{"formula": "LaCu2InO4", "sg": "P-3m1", "case": "-1.5% biaxial strain in the (0001) plane", "xc": "OFR2", "calculated band-gap energy [eV]": 0.54}
{"formula": "CdTlSbTe", "sg": "R3m, no. 160", "xc": "WC", "DOS within ~0.2 eV of E_F [states/eV per atom]": 0.053}
{"formula": "Zr2TiAg", "sg": "P4/mmm, no. 123", "xc": "r2SCAN", "average volume per atom [Å³ per atom]": 20.1}
{"formula": "Mg3Zn3S4Se2", "sg": "P4mm, no. 99", "xc": "GW (G0W0 from HSE06)", "calculated band-gap energy [eV]": 1.72}
{"formula": "CaMg2Ga2", "sg": "I4/mmm, no. 139", "xc": "PBEsol", "average volume per atom [Å³ per atom]": 22.2}
{"formula": "ZrTa2PdZn2", "sg": "I4mm, no. 107", "xc": "HSE06", "DOS within ~0.4 eV of E_F [states/eV per atom]": 0.642}
{"formula": "ScPb2TaO6", "sg": "Amm2, no. 38", "xc": "PBEsol", "reciprocal of the direction-averaged inverse hole effective mass [m₀]": 0.570, "modulus of rigidity (Hill average) [GPa]": 53.33, "Young's modulus (Voigt–Reuss–Hill average) [GPa]": 139.5, "Poisson's ratio ν_H in the Hill approximation": 0.308, "polycrystalline longitudinal elastic wave velocity v_l [km s⁻¹]": 4.628}
{"formula": "L12 Pt3Ag", "sg": "Pm-3m", "case": "+1.6% uniaxial strain along [001]", "xc": "r2SCAN", "lowest q = 0 optical phonon frequency ν_opt (minus sign if imaginary) [cm⁻¹]": 115.8}